{"compound": "tetragonal Ni4MnY2As3", "space_group": "P-4m2, No. 115", "method": "PBEsol", "volume [Å³/atom]": 15}
{"compound": "triclinic NbZnLaBaO6", "space_group": "P1, No. 1", "system": "-3% axial strain in the [001] direction", "method": "MACE-MPA-0 (machine-learned potential)", "energy relative to the unstrained cell [meV/atom]": 5.363, "uniaxial stress, positive in tension [GPa]": -3.996}